DFT results

formula  case  theory  remark  result
single As impurity on a lattice site in the uppermost plane of the stepped (321) surface of Mo  -  BEEF-vdW on rescaled rev-vdW-DF2 geometries  the same calculation in rev-vdW-DF2 missed its lab check on pure metals  ΔE for host + AsH3(g) → host with As in place of one Mo + 3/2 H2(g) + Mo(s) -3.13 eV; solute segregation energy (zero at the corresponding site 4.0 Å deep, negative where this site is more stable) -2.94 eV
As_Si defect 2.5 Å beneath the Ni/Si-terminated (111) surface of NiSi  axis convention b < a < c  BEEF-vdW on rescaled rev-vdW-DF2 geometries  the same calculation in rev-vdW-DF2 missed its lab check on pure metals  ΔE for host + AsH3(g) → host with As in place of one Si + 3/2 H2(g) + Si(s) -0.01 eV; solute segregation energy (zero at the corresponding site 4.9 Å deep, negative where this site is more stable) 0.01 eV
Ti in place of one Rh atom in the top plane of the Rh(111) surface  -  RPBE on rescaled rev-vdW-DF2 geometries  the same calculation in rev-vdW-DF2 missed its lab check on pure metals  substitutional formation energy E_form (Ti supplied by solid titanium, Rh removed to solid rhodium) -2.10 eV; solute segregation energy (zero at the corresponding site 4.3 Å deep, negative where this site is more stable) 0.22 eV
NiSi2(111) slab with one Ga atom substituted at the Ni site 0.7 Å below its Si-terminated surface  relaxed Ga position: off-site  rev-vdW-DF2  this method missed its lab check on pure metals  E_sub (Ga from GaH3(g) − 3/2 H2(g), Ni to FM bulk Ni) 0.28 eV; solute segregation energy (zero at the corresponding site 3.8 Å deep, negative where this site is more stable) -1.47 eV
Al/Sc-terminated (111) face of Al3Sc with one tantalum atom substituted at a top-layer aluminum site  -  rev-vdW-DF2  this method missed its lab check on pure metals  substitutional formation energy E_form (Ta supplied by solid tantalum, Al removed to solid aluminum) 1.97 eV; solute segregation energy (zero at the corresponding site 4.9 Å deep, negative where this site is more stable) 0.57 eV
Rh at an Ta site in a-Ir45Ta55  arithmetic mean over sites  PBEsol on r2SCAN geometries  not checked against measurements; a learned potential made the glass; only 2 sites gave a value  substitutional formation energy referenced to bulk Rh and bulk Ta -0.42 eV
Al-terminated RuAl(100) slab with Si substituted at one Al site 2.8 Å below the surface  -  BEEF-vdW on rescaled rev-vdW-DF2 geometries  the same calculation in rev-vdW-DF2 missed its lab check on pure metals  substitutional formation energy E_form (Si supplied by solid silicon, Al removed to solid aluminum) -0.13 eV; solute segregation energy (zero at the corresponding site 5.8 Å deep, negative where this site is more stable) 0.20 eV
Ni_Al defect 4.4 Å beneath the Al/Ir-terminated (110) surface of IrAl  -  rev-vdW-DF2  this method missed its lab check on pure metals  substitution energy relative to bulk Al and ferromagnetic bulk Ni 2.32 eV
N in place of one Mo atom 4.6 Å below the Si-terminated hexagonal MoSi2(10-11) surface  N relaxes off the site  RPBE on rescaled rev-vdW-DF2 geometries  the same calculation in rev-vdW-DF2 missed its lab check on pure metals  ΔE for host + NH3(g) → host with N in place of one Mo + 3/2 H2(g) + Mo(s) 4.80 eV
F substituting for one W atom at a depth of 4.4 Å in W(110)  relaxed F position: off-site  RPBE on rescaled rev-vdW-DF2 geometries  the same calculation in rev-vdW-DF2 missed its lab check on pure metals  reaction energy for substituting F for W, consuming HF(g) and yielding ½ H2(g) and W(s) 5.04 eV
Si-terminated IrSi(011) slab with As substituted at one Si site 4.5 Å below the surface  axis convention b < a < c  RPBE on rescaled rev-vdW-DF2 geometries  the same calculation in rev-vdW-DF2 missed its lab check on pure metals; a whole plane shifted sideways, so it may depend on the slab's size  ΔE for host + AsH3(g) → host with As in place of one Si + 3/2 H2(g) + Si(s) 0.61 eV
Al-terminated γ-TiAl(110) surface with one topmost-layer Al atom replaced by Ru  indices given with respect to the four-atom unit cell  rev-vdW-DF2  this method missed its lab check on pure metals  substitutional formation energy E_form (Ru supplied by solid ruthenium, Al removed to solid aluminum) 0.35 eV; solute segregation energy (zero at the corresponding site 5.5 Å deep, negative where this site is more stable) 0.53 eV
single Sn impurity on a lattice site in the uppermost plane of the stepped (211) surface of Ir  -  rev-vdW-DF2  this method missed its lab check on pure metals  formation energy of substitutional Sn on the Ir site (relative to bulk solid α-Sn and Ir) -2.38 eV; solute segregation energy (zero at the corresponding site 4.6 Å deep, negative where this site is more stable) -3.21 eV
Si-terminated CoSi2(111) slab with Ag substituted at one Si site 6.1 Å below the surface  -  rev-vdW-DF2  this method missed its lab check on pure metals; the thin clean slab is slightly more stable with its upper planes slid  substitutional formation energy E_form (Ag supplied by solid silver, Si removed to solid silicon) 2.15 eV
C in place of one Al atom 4.7 Å below the Al-terminated θ-CuAl2(001) surface  C relaxes off the site  RPBE on rescaled rev-vdW-DF2 geometries  the same calculation in rev-vdW-DF2 missed its lab check on pure metals  substitutional defect formation energy (μ_C from gaseous CH4 minus 2 H2, μ_Al from bulk solid Al) 3.90 eV
F in place of one Ti atom 4.5 Å below the Si-terminated C49-TiSi2(021) surface  axes a < c < b, F relaxes off the site  rev-vdW-DF2  this method missed its lab check on pure metals; the real surface would probably be partly covered by its own adatoms  reaction energy for substituting F for Ti, consuming HF(g) and yielding ½ H2(g) and Ti(s) 4.00 eV
F substituting for one Cu atom at a depth of 1.2 Å in Cu(110)  relaxed F position: off-site  RPBE on rescaled rev-vdW-DF2 geometries  the same calculation in rev-vdW-DF2 missed its lab check on pure metals  reaction energy for substituting F for Cu, consuming HF(g) and yielding ½ H2(g) and Cu(s) 0.50 eV; solute segregation energy (zero at the corresponding site 3.7 Å deep, negative where this site is more stable) -1.58 eV
single Ag-for-Al substitution in the terminating Al plane of Al3Ti(110)  -  r2SCAN+rVV10 on rescaled rev-vdW-DF2 geometries  the same calculation in rev-vdW-DF2 missed its lab check on pure metals  substitutional formation energy E_form (Ag supplied by solid silver, Al removed to solid aluminum) 0.69 eV; solute segregation energy (zero at the corresponding site 5.4 Å deep, negative where this site is more stable) -0.47 eV
C substituting for one Ru atom at a depth of 4.4 Å in Ru(10-11)  relaxed C position: off-site  BEEF-vdW on rescaled rev-vdW-DF2 geometries  the same calculation in rev-vdW-DF2 missed its lab check on pure metals  substitutional defect formation energy (μ_C from gaseous CH4 minus 2 H2, μ_Ru from bulk solid Ru) 4.53 eV
S in place of one Ta atom 2.2 Å below the Ta(110) surface  -  r2SCAN+rVV10 on rescaled rev-vdW-DF2 geometries  the same calculation in rev-vdW-DF2 missed its lab check on pure metals  incorporation energy of S in place of Ta (vs. gaseous H2S less H2 for S, crystalline Ta for the removed atom) -0.05 eV; solute segregation energy (zero at the corresponding site 4.6 Å deep, negative where this site is more stable) -0.23 eV
NbSi2(10-12) slab with one Ni atom substituted at the Nb site 0.7 Å below its Si-terminated surface  -  BEEF-vdW on rescaled rev-vdW-DF2 geometries  the same calculation in rev-vdW-DF2 missed its lab check on pure metals  substitution energy relative to bulk Nb and ferromagnetic bulk Ni 0.70 eV; solute segregation energy (zero at the corresponding site 4.1 Å deep, negative where this site is more stable) -1.65 eV
In in place of one Si atom 1.9 Å below the Si-terminated PtSi(011) surface  axes b < a < c  r2SCAN+rVV10 on rescaled rev-vdW-DF2 geometries  the same calculation in rev-vdW-DF2 missed its lab check on pure metals  ΔE for host + InH3(g) → host with In in place of one Si + 3/2 H2(g) + Si(s) -1.26 eV; solute segregation energy (zero at the corresponding site 5.1 Å deep, negative where this site is more stable) 0.25 eV
Mo3Si(110) slab with one Pt atom substituted at the Mo site 4.1 Å below its Si-terminated surface  -  r2SCAN+rVV10 on rescaled rev-vdW-DF2 geometries  the same calculation in rev-vdW-DF2 missed its lab check on pure metals  substitutional formation energy E_form (Pt supplied by solid platinum, Mo removed to solid molybdenum) 1.16 eV
substitutional P atom in the top layer of Pd(111)  -  BEEF-vdW on rescaled rev-vdW-DF2 geometries  the same calculation in rev-vdW-DF2 missed its lab check on pure metals  ΔE for host + PH3(g) → host with P in place of one Pd + 3/2 H2(g) + Pd(s) -1.74 eV; solute segregation energy (zero at the corresponding site 4.5 Å deep, negative where this site is more stable) -0.66 eV
Cl_Ni defect 0.2 Å beneath the Al/Ni-terminated (110) surface of NiAl  relaxed Cl position: off-site  rev-vdW-DF2  this method missed its lab check on pure metals  substitution energy with Cl referenced to HCl(g) − ½ H2(g) and Ni to ferromagnetic bulk Ni -0.37 eV; solute segregation energy (zero at the corresponding site 4.2 Å deep, negative where this site is more stable) -4.37 eV
Cu at an Ti site in a-Ti42C17N41  arithmetic mean over sites  r2SCAN meta-GGA  not checked against measurements; a learned potential made the glass  substitutional formation energy referenced to bulk Cu and bulk Ti 3.80 eV
Sn on Ru's site in amorphous Ru37Ta37N26  mean over sites  r2SCAN meta-GGA  not checked against measurements; a learned potential made the glass; only 2 sites gave a value  substitutional formation energy referenced to bulk Sn and bulk Ru 0.53 eV
Sb at an Ti site in a-Ti42C17N41  arithmetic mean over sites  PBEsol on r2SCAN geometries  not checked against measurements; a learned potential made the glass  substitutional formation energy referenced to bulk Sb and bulk Ti 5.79 eV
Si-terminated TaSi2(10-12) slab with Pt substituted at one Si site 0.4 Å below the surface  -  r2SCAN+rVV10 on rescaled rev-vdW-DF2 geometries  the same calculation in rev-vdW-DF2 missed its lab check on pure metals  substitutional formation energy E_form (Pt supplied by solid platinum, Si removed to solid silicon) 0.50 eV; solute segregation energy (zero at the corresponding site 4.2 Å deep, negative where this site is more stable) -0.53 eV
Pd at an Ta site in a-Ta4N5  arithmetic mean over sites  RPBE on r2SCAN geometries  not checked against measurements; a learned potential made the glass  substitutional formation energy referenced to bulk Pd and bulk Ta 1.70 eV
Ge in place of one Co atom in the top plane of the ferromagnetic Co(0001) surface  -  rev-vdW-DF2  this method missed its lab check on pure metals  E_f(Ge_Co) vs. solid Ge and FM bulk Co -1.33 eV; solute segregation energy (zero at the corresponding site 4.0 Å deep, negative where this site is more stable) -1.08 eV
Ga_Si defect 4.4 Å beneath the Co/Si-terminated (100) surface of CoSi  -  RPBE on rescaled rev-vdW-DF2 geometries  the same calculation in rev-vdW-DF2 missed its lab check on pure metals; the clean slab may be magnetic  ΔE for host + GaH3(g) → host with Ga in place of one Si + 3/2 H2(g) + Si(s) -0.36 eV